DFT results

We ran r2SCAN on a (001) slab of Ca1 Mn1 O3 in Pnma, orthorhombic and found that its surface energy is 1.4 J/m2. We ran r2SCAN on Ta3 Ti2 W1 in P$\bar{1}$, triclinic and found that its adsorption energy of H by r2SCAN is -1.12 eV, its adsorption energy of OH by r2SCAN is -2.506 eV and its adsorption energy of H less that of OH by r2SCAN is 1.39 eV. We ran r2SCAN on GdRh in Pm-3m and found that its density is 10.55 g/cm³, its energy above competing phases is -44 meV/atom, its cohesive energy is 5.51 eV/atom and its states at Fermi level is 0.40 per eV per atom. When Ge3 La3 Ru1 in Cmcm, orthorhombic is calculated with r2SCAN, the volume is 24 Å³/atom. When Hg4 Na1 Rb1 in P6/mmm, hexagonal is calculated with r2SCAN+rVV10, the net magnetic moment is 0.0 μB/atom. We ran r2SCAN on Ga1 Pd6 Sc1 in Cmmm, orthorhombic and found that its formation energy is -0.7 eV/atom. When Pd7Au4Cd in P-1 is calculated with r2SCAN, the bulk modulus is 164 GPa. We ran r2SCAN on Os1 Ru3 in P6$_{3}$/mmc, hexagonal and found that its density is 15.05 g/cm³, its energy above competing phases is 0 meV/atom, its cohesive energy is 6.76 eV/atom and its states at Fermi level is 0.68 per eV per atom. We ran the study of a defect (r2SCAN, against HSE06's band edges) on interstitial P in Ca2Ta2O7 in Fd-3m and found that its defect's formation energy in mid-gap, under the growth that favours it is 3.72 eV and its interstitial's formation energy in mid-gap, from its element is 3.34 eV. We ran r2SCAN+rVV10 on Cl2 H1 Ho1 in P6$_{3}$/mmc, hexagonal and found that its volume is 19 Å³/atom. We ran r2SCAN on F1 Ga3 La5 in P4/ncc, tetragonal (spin polarization neglected) and found that its formation energy is -1.1 eV/atom. When the (120) surface of ZnNi9O10 in P-1 (on: anion, u: Ni 5.5) is calculated with r2SCAN+U with 5.5 eV on Ni, the adsorption energy of H on an anion is 1.05 eV.